Simulation summary

[RPBE//r2SCAN+rVV10] alpha-cristobalite SiO2 (101) surface, single silanol coverage 4.9 /nm², reaction O-AlCl2* + H2O → O-AlCl(OH)* + HCl (co-reactant's ligand exchange; following O-H* + AlCl3 → O-AlCl2* + HCl; the grafted Al is bonded to one O and one OH of the surface), surface cell area 1.63 nm² (remark: not checked against measurements): adsorption energy before reaction (negative if bound) = -0.59 eV, reaction energy (from the separated reactants to the separated products) = 0.22 eV, reaction energy (from the separated reactants to the separated products, at the best site found) = 0.10 eV, reaction energy (from the separated reactants to the adsorbed products, before desorption) = 0.06 eV, desorption energy of the gaseous product = 0.16 eV
[RPBE//r2SCAN+rVV10] Si(100)-(2×1), with one F on each dimer atom, etch step (*Si)2(*SiF)CF + HF(g) → (*Si)2CHF + *SiF2 (HF breaking the C-Si dimer bond; C in place of the reacting Si atom), 1.18 nm² cell (remark: not checked against measurements): adsorption energy before reaction (negative if bound) = 0.16 eV, reaction energy (from the separated reactants to the product) = -1.83 eV